First-principles data

Nb3WMo4 (space group No. 123) | DFT-r2SCAN | N(E) within ~0.2 eV of E_F: 0.504 states/eV per atom | shear modulus (VRH average): 93.54 GPa | E_Hill: 248.5 GPa | C11: 426.8 GPa | C12: 148.4 GPa | C13: 148.6 GPa
CdSn2As2 (space group R-3m) | revTPSS | N(E) within ~0.2 eV of E_F: 0.289 states/eV per atom
HfW2N (space group P4/nmm), on the lattice of HfTa2N | r²SCAN-L | N(E) within ~0.2 eV of E_F: 0.532 states/eV per atom
HfGe2 (space group Cmcm), -1% uniaxial strain along [001] | DFT-r2SCAN | N(E) within ~0.2 eV of E_F: 0.281 states/eV per atom | strain energy E_s: 1.003 meV per atom | longitudinal stress in uniaxial tension (+) or compression (−): -1.916 GPa
1T-VS2 | r²SCAN+D3(BJ) | N(E) within ~0.2 eV of E_F: 0.729 states/eV per atom | average band velocity magnitude at E_F: 3.105 10⁵ m/s
CoPt5Cu4 (space group No. 123) | DFT (LDA) | N(E) within ~0.2 eV of E_F: 0.929 states/eV per atom | spin polarization around the Fermi energy: -18.80 % | maximum spin magnetic moment on a single atom: 1.892 μ_B
HfMnPtRh (space group F-43m) | DFT-r2SCAN | N(E) within ~0.2 eV of E_F: 0.641 states/eV per atom | average band velocity magnitude at E_F: 5.241 10⁵ m/s | spin polarization around the Fermi energy: -15.66 % | maximum spin magnetic moment on a single atom: 4.152 μ_B
Mg2PdAl (space group No. 194) | HISS | N(E) within ~0.2 eV of E_F: 0.243 states/eV per atom | shear modulus (VRH average): 43.89 GPa | E_Hill: 111.3 GPa | C11: 149.7 GPa | C12: 80.83 GPa | C13: 40.24 GPa
L12 TaCo3 | DFT-r2SCAN | N(E) within ~0.2 eV of E_F: 0.712 states/eV per atom | average band velocity magnitude at E_F: 2.988 10⁵ m/s | shear modulus (VRH average): 154.5 GPa | E_Hill: 389.1 GPa | C11: 422.0 GPa | C12: 193.0 GPa
SiGa (space group I-4m2) | DFT (LDA) | N(E) within ~0.2 eV of E_F: 0.415 states/eV per atom
Ti3Ga7 (space group No. 12) | SG4 | N(E) within ~0.2 eV of E_F: 0.446 states/eV per atom
Ni2CuGa (space group No. 123), at the lattice parameters of Ni2CuSn | DFT-r2SCAN | N(E) within ~0.2 eV of E_F: 0.398 states/eV per atom | shear modulus (VRH average): 48.12 GPa | E_Hill: 122.5 GPa | C11: 136.2 GPa | C12: 66.24 GPa | C13: 71.00 GPa
TiZr2Se3Te2S (space group No. 8) | HSE06+D3(BJ) | N(E) within ~0.2 eV of E_F: 0.099 states/eV per atom
MgCdCu2Te4 (space group No. 119) | DFT-HSE06 | N(E) within ~0.2 eV of E_F: 0.467 states/eV per atom
Ta3VCo2 (space group No. 42) | optB88-vdW | N(E) within ~0.2 eV of E_F: 0.924 states/eV per atom
Ta2NbW2V4 (space group No. 12) | MS0 | N(E) within ~0.2 eV of E_F: 1.298 states/eV per atom
CoAu5Al2Bi2 (space group No. 156) | mBEEF | N(E) within ~0.2 eV of E_F: 0.414 states/eV per atom
K2Na2CuPdS4 (space group No. 8) | DFT-r2SCAN | N(E) within ~0.2 eV of E_F: 0.269 states/eV per atom
LaB4C4 (space group No. 187), (0001) biaxial strain, ε = -1.2% | MS2 | N(E) within ~0.2 eV of E_F: 0.404 states/eV per atom | strain energy E_s: 7.320 meV per atom | mean in-plane normal stress in the tension-positive convention: -7.042 GPa
Zr3TiS (space group No. 221) | SCAN | N(E) within ~0.2 eV of E_F: 0.838 states/eV per atom
Ti5WZn2 (space group No. 139) | r²SCAN+SOC | N(E) within ~0.2 eV of E_F: 1.272 states/eV per atom
Nb2P3 (space group No. 12) | DFT-HSE06 | N(E) within ~0.2 eV of E_F: 0.359 states/eV per atom
FePd4Mn4 (space group C2/m) | DFT-PBEsol (remark: not the ground state) | N(E) within ~0.2 eV of E_F: 0.861 states/eV per atom | spin polarization around the Fermi energy: -57.40 % | maximum spin magnetic moment on a single atom: 3.695 μ_B
Ni7Cd (space group No. 225) | DFT-r2SCAN | N(E) within ~0.2 eV of E_F: 1.050 states/eV per atom | spin polarization around the Fermi energy: -70.18 % | maximum spin magnetic moment on a single atom: 0.780 μ_B